Calculated properties

WC run on hafnium nickel silicide (HfNiSi₂) in Pmn2₁, (100) surface plane, 3.8 Å film finished: WF = 4.27 eV
PW91 run on LaCuSbO in P4/nmm, (100) surface plane, 8.2 Å film finished: WF = 2.81 eV
LDA run on intermetallic ZrTi₂ in P6̄m2, (112̄0) surface plane, 4.7 Å film finished: WF = 3.74 eV
GGA-PBE run on vanadium tungsten germanide (V₂WGe₆) in C222, (001) surface plane, 6.6 Å film finished: WF = 4.35 eV
GGA-PBEsol run on RuAl2 in P-3m1, (10-10) surface, 4.9 Å film finished: WF = 4.46 eV
r²SCAN run on iron nickel boride (FeNiB₂) in Pmn2₁, (010) surface plane, 10.4 Å film (remark: doubtful) finished: WF = 4.39 eV
RPBE run on B2 CaCd in Pm3̄m, (110) surface plane, 13.3 Å film finished: WF = 2.11 eV
GGA-PBE run on CaFCl, V_Ca⁰ (next to 6 Cl) in a sheet, 36-atom cell (remark: doubtful) finished: WF = 7.66 eV
GGA-PBE run on NbP in I41md, (110) surface, 3.5 Å film finished: WF = 4.26 eV
LDA run on C54 TiGe₂, (001) surface plane, 10.9 Å film finished: WF = 4.38 eV
GGA-PBE run on intermetallic Li₃InGa in R3m, (112̄0) surface plane, 9.2 Å film finished: WF = 3.80 eV
LDA run on PtPdGeSi in P2₁/m, (010) surface plane, 5.4 Å film finished: WF = 4.97 eV
r²SCAN run on Pt₂GeSi in Pmma, (100) surface plane, 7.4 Å film finished: WF = 5.01 eV
r2SCAN+D3(BJ)-ATM run on zirconium tantalum carbide (ZrTa₂C₃) in P2₁/m, (100) surface plane, 5.5 Å film finished: WF = 3.56 eV
GGA-PBE run on Cu3Au-type PdAu₃, (111) surface plane, 4.7 Å film finished: WF = 5.58 eV
GGA-PBEsol run on Ni₂AsBi in P6̄m2, (112̄0) surface plane, 5.7 Å film finished: WF = 4.52 eV
GGA-PBEsol run on MnAu2Al in Fm-3m, (110) surface, 6.7 Å film finished: WF = 4.66 eV
GGA-PBEsol run on intermetallic Fe₂RhCo in P4/mmm, (110) surface plane, 6.1 Å film finished: WF = 4.92 eV
GGA-PBE run on titanium zinc silicide (Ti₂ZnSi) in Pmmm, (110) surface plane, 6.8 Å film finished: WF = 4.27 eV
LDA run on intermetallic Sc₂Pb in P6₃/mmc, (101̄0) surface plane, 13.3 Å film finished: WF = 3.79 eV
r²SCAN run on tantalum sulfide (TaS₂), two-dimensional structure finished: WF = 6.07 eV
LDA run on hafnium vanadium silicide (HfVSi) in P4/nmm, (100) surface plane, 7.2 Å film finished: WF = 4.34 eV
GGA-PBE run on AgAl in R-3m, (11-20) surface, 7.4 Å film finished: WF = 4.35 eV
GGA-PBEsol run on strontium silicide (SrSi₂) in R3̄m, (112̄0) surface plane, 9.7 Å film finished: WF = 3.23 eV
GGA-PBEsol run on V2CO2, Sc substituting for V in a sheet, 1 in 8 (remark: doubtful) finished: WF = 5.33 eV
RPBE run on intermetallic LiIr in P6̄m2, (112̄0) surface plane, 7.9 Å film finished: WF = 3.39 eV
r2SCAN+rVV10 run on GeBiInTe₄, Pb_Bi in a sheet, under +1% of biaxial strain in its plane, 1 in 4 (remark: doubtful) finished: WF = 5.29 eV
GGA-PBEsol run on L12 NiAu₃, (111) surface plane, 4.6 Å film finished: WF = 5.45 eV
GGA-PBE run on potassium silver selenide (KAg₃Se₂) in C2/m, (100) surface plane, 15.1 Å film finished: WF = 4.07 eV
GGA-PBE run on Hf in Fm3̄m, (110) surface plane, 18.7 Å film finished: WF = 2.83 eV [expt.: Hf (hcp, P63/mmc): work function 3.9 eV (photoemission)]
LDA run on LiAuSn2 in P-3m1, (10-10) surface, 7.4 Å film finished: WF = 3.78 eV
LDA run on TaNb3V2C6 in C2/m, (100) surface, 13.8 Å film finished: WF = 4.29 eV